PBEsol gives the (110) LiZrRhPb surface (space group F-43m) (6.9 Å thick layer) a surface energy of 1.58 J/m2.
r2SCAN predicts that the (001) surface of YScPd (space group Pnma) (4.2 Å film) has a surface energy of 1.04 J/m2.
r2SCAN predicts that the (11-20) CdZn3Se3Te surface (space group P3m1) (10.3 Å thick layer) has a surface energy of 0.19 J/m2.
r2SCAN predicts that the (11-20) surface of Ru3Ir2Ni (space group P3m1) (5.4 Å film) has a surface energy of 3.30 J/m2.
PBEsol predicts that the (110) Y2PtAl surface (space group P4/mmm) (12.5 Å thick layer) has a surface energy of 1.28 J/m2.
rVV10 gives the (110) ScAgZnAl surface (space group F-43m) (9.1 Å thick layer) (remark: doubtful: it includes the strain energy of another functional's geometry) a surface energy of 1.21 J/m2.
PBEsol predicts that the (110) surface of Co4PtNi4 (space group I4/mmm) (10.6 Å film) has a surface energy of 2.99 J/m2.
PBEsol gives the (11-20) surface of ScZrSnC (space group P-6m2) (8.3 Å film) a surface energy of 1.98 J/m2.
SCAN+rVV10 predicts that the (100) WAlO4 surface (space group Cmmm) (15.9 Å thick layer) (remark: doubtful: it includes the strain energy of another functional's geometry) has a surface energy of 2.76 J/m2.
PET-MAD-S 1.6 (machine-learned potential) gives the (110) LaAuSn surface (space group F-43m) (7.3 Å thick layer) a surface energy of 1.06 J/m2.
PET-OMat-S (machine-learned potential) predicts that the (110) CaC4O4 surface (space group I41/amd) (9.7 Å thick layer) has a surface energy of 0.34 J/m2.
PBEsol predicts that the (11-20) ordered Mg0.5Hg0.5I surface (space group R-3m) (10.2 Å thick layer) has a surface energy of 0.12 J/m2.
HSE06 gives the (111) K2PtCl6-type K2TiCl6 surface (11.2 Å thick layer) a surface energy of 0.05 J/m2.
LDA predicts that the (110) rock-salt PbTe surface (space group Fm-3m) (9.1 Å thick layer) (remark: doubtful: it includes the strain energy of another functional's geometry) has a surface energy of 0.39 J/m2.
HSE12s gives the (11-20) Cr3N surface (space group P6322) (4.6 Å thick layer) (remark: doubtful: it includes the strain energy of another functional's geometry) a surface energy of 2.35 J/m2.
MACE-MPA-0+D3(BJ) (machine-learned potential) gives the (100) AgZnAsO4 surface (space group I-4) (12.4 Å thick layer) a surface energy of 0.75 J/m2.